First-principles data

Within GFN1-xTB (tight binding), WC-type VN (P-6m2) (+3% uniaxial strain along [1-100], other dimensions held) is found to have an energy difference ΔE with respect to the unstrained lattice of 6.832 meV atom⁻¹ and a uniaxial stress (tension positive) of 7.859 GPa.

BaC2Cl2N2PbS2 (Pm) (-2.4% strain along the [010] axis, no transverse cell relaxation) was studied in WC, where its energy difference ΔE with respect to the unstrained lattice equals 2.099 meV atom⁻¹ and its uniaxial stress (tension positive) equals -1.340 GPa.

SSeTi2 (Pmm2) (biaxially strained by +2.4% in the (010) plane) was studied in SevenNet-l3i5 (machine-learned potential), where its energy difference ΔE with respect to the unstrained lattice equals 13.19 meV atom⁻¹ and its mean in-plane stress σ_∥ (positive = tensile) equals 5.297 GPa.

Within PET-OMAD-S (machine-learned potential), B2N6Sc3Y (Cm) (biaxially strained by -1% in the (100) plane) is found to have an energy difference ΔE with respect to the unstrained lattice of 1.824 meV atom⁻¹ and a mean in-plane stress σ_∥ (positive = tensile) of -1.969 GPa.

Within MACE-MPA-0 (machine-learned potential), AlAs4BGa2 (Pm) (under uniaxial strain of +1.5% in the [100] direction) is found to have an energy difference ΔE with respect to the unstrained lattice of 1.117 meV atom⁻¹ and a uniaxial stress (tension positive) of 1.141 GPa.

3C-silicon carbide (biaxially strained by -2% in the (001) plane) was studied in non-SCC DFTB (tight binding), where its energy difference ΔE with respect to the unstrained lattice equals 12.45 meV atom⁻¹ and its mean in-plane stress σ_∥ (positive = tensile) equals -9.843 GPa.

Within MACE-MPA-0 (machine-learned potential), GeSi10Sn (Cm) (biaxially strained by -1.2% in the (010) plane) is found to have an energy difference ΔE with respect to the unstrained lattice of 3.223 meV atom⁻¹ and a mean in-plane stress σ_∥ (positive = tensile) of -1.986 GPa.

An ultrathin sheet of gallium selenide (+1.5% uniaxial strain along the shortest lattice vector) was studied in DFT (LDA), where its energy difference ΔE with respect to the unstrained lattice equals 1.359 meV atom⁻¹ and its in-plane uniaxial stress (+ tensile, − compressive) equals 1.065 N/m.